DFT results

crystal  space group  case  theory  remark  surface energy [J/m²]  observed
GaAlAsSb  No. 8  (010) face, 10.6 Å film  GGA-PBEsol  -  0.50  -
PdTeI  No. 131  (001) face, 8.4 Å film  r²SCAN  -  0.19  -
TiV2Mn  No. 71  (100) face, 8.8 Å film  r²SCAN  doubtful  2.17  -
HfTa4Si3  No. 140  (100) face, 10.0 Å film  r²SCAN  -  2.58  -
In4SbTe3  No. 139  (100) face, 6.1 Å film  GGA-PBEsol  -  0.20  -
Ti4Ni2P3  No. 38  (010) face, 5.4 Å film  r2SCAN+rVV10  -  2.58  -
NbMoRuC  P-6m2  (11-20) surface, 7.5 Å film  GGA-PBEsol  -  2.90  -
FeCo2Pt  I-4m2  (100) surface, 7.2 Å film  GGA-PBEsol  -  2.70  -
ordered Ba0.75Ca0.25  No. 123  (110) face, 6.8 Å film  GGA-PBEsol  -  0.37  -
LaNiSi2  No. 166  (11-20) face, 7.8 Å film  r²SCAN  -  1.23  -
ordered Mg0.2Cd0.8S  No. 119  (100) face, 8.2 Å film  mBEEF  doubtful: it includes the strain energy of another functional's geometry  0.44  -
ZrO2 (zirconia)  No. 12  (010) face, 16.3 Å film  HSE  -  1.38  ZrO2 (monoclinic, P21/c): mean surface energy 1.9 J/m² (surface enthalpy, derived from experimental data)
AlB2-type hafnium diboride  -  (10-11) face, 19.2 Å film  r2SCAN+SOC  doubtful: it includes the strain energy of another functional's geometry  3.05  -
MnRuCoSi  No. 216  (110) face, 6.1 Å film  GGA-PBEsol  -  2.39  -
BaSr2Zn  No. 123  (110) face, 5.6 Å film  HSE  doubtful: it includes the strain energy of another functional's geometry  0.35  -
WRuO4  Cmmm  (100) surface, 10.2 Å film  r2SCAN+rVV10  doubtful: it includes the strain energy of another functional's geometry  2.06  -
CsSnSb  C2/m  (110) surface, 8.4 Å film  GGA-PBEsol  -  0.30  -
VNi5  C2/m  (110) surface, 9.4 Å film  MEAM (force field)  -  2.19  -
RbNaCdO2  No. 15  (001) face, 9.6 Å film  HSE  -  0.45  -
Zr2AuC  No. 63  (001) face, 7.0 Å film  PET-OMat-S (machine-learned potential)  -  1.56  -
MgTiIrAl  F-43m  (110) surface, 4.4 Å film  r²SCAN  -  1.68  -
TiNiSb  No. 216  (110) face, 10.4 Å film  vdW-DF-C09  doubtful: it includes the strain energy of another functional's geometry  1.47  -
AuSb  No. 225  (110) face, 10.0 Å film  BEEF-vdW  -  0.61  -
K2OsBr6 (potassium hexabromoosmate)  No. 12  (110) face, 11.7 Å film  PET-OMat-S (machine-learned potential)  -  0.04  -
Fe2CoPt3  Cmmm  (010) surface, 11.4 Å film  r²SCAN  -  2.22  -
TaPd2Cu  No. 139  (100) face, 3.8 Å film  rev-vdW-DF2  -  2.31  -
Mg4In2N  No. 141  (110) face, 6.2 Å film  MACE-MPA-0 (machine-learned potential)  -  0.82  -
LiMgInO3  No. 44  (010) face, 10.7 Å film  SCAN  doubtful: it includes the strain energy of another functional's geometry  1.04  -
SrLa4Ag5  No. 123  (110) face, 8.0 Å film  r²SCAN  doubtful: the cells may differ in a second way, such as a distortion that only some of them made, so their differences needn't come from the stated change  0.79  -
ScZnIn2  No. 63  (001) face, 7.4 Å film  mBEEF  doubtful: it includes the strain energy of another functional's geometry  0.77  -
Zr2TaC2N  No. 156  (11-20) face, 9.7 Å film  GGA-PBEsol  -  3.18  -
KGa  No. 62  (010) face, 8.9 Å film  MACE-MPA-0 (machine-learned potential)  -  0.40  -